{"compound": "ordered Cs0.5Na0.5Cd4Bi3", "space_group": "#47", "method": "DFT-PBE", "largest Cs–ligand distance in the first coordination shell [Å]": 4.907}
{"compound": "Cs2MnS2", "space_group": "#72", "system": "uniaxial strain ε = -0.75% along [001]", "method": "DFT-PBEsol", "largest Cs–ligand distance in the first coordination shell [Å]": 3.962, "average transverse strain [%]": 0.206}
{"compound": "CsHgSbSe3", "space_group": "#36", "method": "DFT (LDA)", "largest Cs–ligand distance in the first coordination shell [Å]": 3.774}
{"compound": "ordered CsAuBr2.5Cl0.5", "space_group": "#42", "system": "(001) biaxial strain, ε = -3%", "method": "DFT-PBE", "largest Cs–ligand distance in the first coordination shell [Å]": 4.058, "lattice strain perpendicular to the (001) planes [%]": 1.852}